Computed values

| Compound | Space group | Functional | ⟨U_p⟩ (ACBN0, most electronegative anion) [eV] |
|---|---|---|---|
| wurtzite zinc oxide | - | PBEsol with ACBN0's U's | 6.1 |
| gamma-Fe2WO6 | - | PBEsol with ACBN0's U's | 5.8 |
| Ni2Mn3O8 | C2/m | PBEsol with ACBN0's U's | 5.5 |
| Li6MnCl8 | Fm-3m | PBEsol with ACBN0's U's | 6.9 |